Computed values

Formula & Symmetry & Functional & Result \\
\hline
C4H8Cl2N8Zn & P-1 & r2SCAN+rVV10 & ΔH_f -0.3 eV per atom \\
Co₃GaN & Pm-3m & r2SCAN meta-GGA & nearest-neighbour Co–N distance 1.86 angstrom; nearest-neighbour Co–Ga distance 2.63 angstrom \\
RbLiRuCl₆ & P312 & HSE06 hybrid DFT & calculated energy band gap 1.7 eV \\
SrNiCu₂Ga₄ & R-3m & r2SCAN meta-GGA & incompressibility 79 GPa \\
ZrTe₂S₆ & C2/m & r2SCAN+rVV10 & hole effective mass at 7 degrees from the direction perpendicular to the ab plane 0.21 m0; b-axis hole mass m_h,b 0.91 m0; m* of holes at 7° from the a-axis 4.2 m0 \\
V₂AlB₆ & P6/mmm & r2SCAN meta-GGA & 3d orbital population per V atom (occupied states) 3.9; V 3d-band center vs. E_F (occupied states) -3.12 eV; 3p orbital population per Al atom (occupied states) 1.4; Al 3p-band center vs. E_F (occupied states) -9.07 eV; 2p orbital population per B atom (occupied states) 2.7; B 2p-band center vs. E_F (occupied states) -6.15 eV \\
RuIrGa₂ & P4/mmm & r2SCAN meta-GGA & ρλ along the worst axis 12.7 ×10⁻¹⁶ Ω m² \\
B2 TaRu & - & r2SCAN meta-GGA & magnetization M 0.3 Bohr magnetons per atom \\
CsScP2Se3S4 & C2 & r2SCAN + SOC & valence-band spin-splitting energy 4 meV; conduction-electron spin splitting 4 meV; k-linear conduction-band spin-splitting coefficient 0.25 eV Å \\
C₁₂H₁₄N₂O & P2₁ & r2SCAN+rVV10 & ΔE(VB1–VB2) 0.13 eV \\
kingstonite (Rh₃S₄) & - & r2SCAN meta-GGA & Rh 4d PDOS at E_F (states/eV/Rh atom) 0.23; S 3p PDOS at E_F (states/eV/S atom) 0.16 \\
Eu₂CdZn & P4/mmm & r2SCAN meta-GGA & 5d orbital population per Eu atom (occupied states) 2.0; Eu 5d-band center vs. E_F (occupied states) -1.71 eV; 4f orbital population per Eu atom (occupied states) 6.9; Eu 4f-band center vs. E_F (occupied states) -0.44 eV; 4d orbital population per Cd atom (occupied states) 9.9; Cd 4d-band center vs. E_F (occupied states) -8.95 eV \\
KSrCuF₆ & P312 & r2SCAN meta-GGA & nearest-neighbour Cu–F distance 1.91 angstrom; nearest-neighbour Sr–F distance 2.46 angstrom; nearest-neighbour K–F distance 2.51 angstrom \\
C₁₆H₃₆N₄NiO₄P₂S₄ & P-1 & r2SCAN+rVV10 & average electron effective mass 5.30 m0 \\
Ba₃ZnSb₂O₉ & P-3m1 & r2SCAN meta-GGA & in-plane (ab) hole effective mass 1.8 m0; m*_h,∥c 4.3 m0 \\
americium arsenate & I4₁/a & r2SCAN meta-GGA & average QTAIM atomic volume of Am 16.8 Å^3; average QTAIM atomic volume of As 7.0 Å^3; average QTAIM atomic volume of O 12.9 Å^3 \\
La2ScZn3 & P63/mmc & r2SCAN meta-GGA & C_abs/V of a small sphere in water (400–700 nm) 17 μm²/μm³; C_abs/V of a small sphere in water (700–1350 nm) 4.1 μm²/μm³ \\
Sc₂MgAl & Fm-3m & r2SCAN meta-GGA & D(E_F) 0.61 per eV per atom \\
Y3Co2Ga4 & C2/m & r2SCAN meta-GGA & D(E_F) 0.53 per eV per atom \\
CuN4H12I4 & C2/m & r2SCAN+rVV10 & calculated energy band gap 1.7 eV \\
RbRuF6 & R-3m & r2SCAN meta-GGA & 4p orbital population per Rb atom (occupied states) 6.0; Rb 4p-band center vs. VBM (occupied states) -7.22 eV; 4d orbital population per Ru atom (occupied states) 5.2; Ru 4d-band center vs. VBM (occupied states) -4.09 eV; 2p orbital population per F atom (occupied states) 5.5; F 2p-band center vs. VBM (occupied states) -2.78 eV \\
Ni₄Cu₂Zn & C2/m & r2SCAN meta-GGA & average net Bader charge per Ni atom -0.08 e; average net Bader charge per Cu atom 0.01 e; average net Bader charge per Zn atom 0.29 e \\
In2GaSn & Fm-3m & r2SCAN meta-GGA & average net Bader charge per In atom 0.12 e; average net Bader charge per Ga atom -0.08 e; average net Bader charge per Sn atom -0.16 e \\
In₂GeSe₄ & C2/m & r2SCAN+rVV10 shifted to the HSE06 gap & calculated absorption onset relative to the band gap 0.69 eV; photon energy hν at the 10 per micron onset of direct absorption 1.36 eV; direct optical absorption coefficient α at λ = 589 nm 19 per μm; ideal solar cell efficiency for a 0.5 μm thick absorber with direct absorption only 11.1 % \\